Calculated properties

1. orthorhombic ScBa₂Cu₃O₇ (scandium barium copper oxide) (Pmmm, no. 47), at 4 GPa: PBEsol mean density of states in a window of roughly ±0.4 eV centred on E_F 0.272 states/eV per atom
2. rock-salt hafnium monocarbide: PBE bulk modulus B_0 241 GPa; vs experiment: bulk modulus = 241 GPa (298 K)
3. tetragonal SnS₂ (tin(IV) sulfide) (I-42d, no. 122): LDA computed E_gap 1.43 eV; vs experiment: SnS2 (P-3m1): band gap = 2.22 eV (single crystal, n-type, grown by chlorine vapor transport)
4. BaTl2 (P6/mmm): r²SCAN mean density of states in a window of roughly ±0.2 eV centred on E_F 0.742 states/eV per atom, mean magnitude of the group velocity on the Fermi surface 5.811 10⁵ m/s